Compound & Space group & System & Theory & Tensile surface stress averaged over directions [N/m] \\
\hline
monoclinic Hf$_{4}$CuSi$_{4}$ (001) & C2/m, no. 12 & terminated by a half layer of Cu, with HfSi beneath & r2SCAN meta-GGA & 0.8 \\
Sc4AsSe4 & I4/m & (110) surface, ending in half a plane of As over Sc & r2SCAN meta-GGA & 0.6 \\